Calculated properties

Task: estimate the BEEF-vdW on rev-vdW-DF2 geometries result for an ordered monolayer of the carboxylic acid C9H18O2 (R-COOH → RCOO* + ½ H2, R = octyl) on clean Al(111) (3.63 molecules per nm², 1 per cell) (remark: not checked against measurements).
Answer: work function Φ of the uncoated substrate 4.29 eV